First-principles data

formula, space group, theory, volume [Å³ per atom]
Ni2Mg5Ba, "Immm, No. 71", r²SCAN, 22
SnSc2MgO6, "P-3m1, No. 164", HSE06+D3, 12